DFT results

## clean NiSi(010) slab (Miller indices referred to the Pnma cell with b shortest), surface Ni atom (bonded to 4 Si, and to N of the adsorbate; 0.1 Å above the adsorbate-free surface's top heavy atom) beside intact adsorbed benzotriazole, surface coverage 0.89 nm⁻²
r²SCAN+rVV10 results
remark: the thin slab distorts; the surface is metastable, as it has a lower form
shortest bond length Ni-Si: 2.25 Å
longest bond length Ni-Si: 2.37 Å
bond length Ni-N (to the adsorbate): 2.13 Å